| formula | symmetry | system | theory | remark | E_surf [J m⁻²] |
|---|---|---|---|---|---|
| NiRuTi2Ge2 | Pmn21 | (100) surface plane, film thickness 5.7 Å | HSE03 | doubtful: it includes the strain energy of another functional's geometry | 2.11 |
| RuMo2V3 | P4/mmm | (110) surface plane, film thickness 8.5 Å | r2SCAN+SOC | - | 2.92 |